Simulation summary

compound	case	functional	r(Zn–O) for the bond made in the reaction [Å]	Mayer bond index of the Zn-O bond that the reaction creates
product complex of the gas-phase ligand exchange Rh(hfac)(CO)2 + Zn(C2H5)2 → Rh(C2H5)(CO)2 + Zn(C2H5)(hfac)	singlet; hfac: hexafluoroacetylacetonate	ωB97X-D3(BJ)	1.97	0.92